| Compound | Space group | System | Functional | Remark | Calculated bandgap energy [eV] |
|---|---|---|---|---|---|
| WIr3 | Pm-3m | - | GAM | - | 0.00 |
| Au5Cu | P-62m | - | PBEsol | - | 0.00 |
| FeHg<sub>2</sub>SeTe<sub>2</sub> | C2/m | - | HSE06 | - | 0.00 |
| cesium potassium chromium telluride (CsK<sub>2</sub>Cr<sub>3</sub>Te<sub>6</sub>) | C2/m | ferromagnetically ordered | SCAN0 | - | 1.37 |
| silver bismuth selenide (Ag<sub>3</sub>BiSe<sub>4</sub>) | I-42m | - | vdW-DF-cx | - | 0.00 |
| Ge<sub>5</sub>C<sub>7</sub> | Cm | biaxially strained by -2.4% in the (001) plane | PBEsol | doubtful: the cell isn't fully relaxed | 0.00 |
| C<sub>6</sub>H<sub>12</sub>N<sub>2</sub>S<sub>4</sub> | P-1 | at 4 GPa | HSE06+D3(BJ) | - | 0.89 |
| Ca<sub>4</sub>Ni<sub>4</sub>Cd intermetallic | C2/m | in the unit cell of Ca<sub>4</sub>Ni<sub>4</sub>Ga | r2SCAN | - | 0.00 |
| La<sub>2</sub>SbSe | R-3m | - | AM05 | - | 0.00 |
| Ga<sub>3</sub>Al<sub>2</sub>AsNP<sub>3</sub> | C222<sub>1</sub> | - | N12 | - | 1.25 |
| FeCo<sub>3</sub>Al<sub>2</sub> intermetallic | P4/mmm | +1% uniaxial strain parallel to [001] | PBEsol+DMFT | - | 0.00 |
| Sc<sub>4</sub>SiPS<sub>2</sub> | Cmme | - | PBEsol | - | 0.00 |